| formula | symmetry | case | functional | ΔE (vs. R3m phase) [meV per atom] |
|---|---|---|---|---|
| 6H-SiC | P6₃mc | initial symmetry P63mc | GFN1-xTB (tight binding) | -2.80 |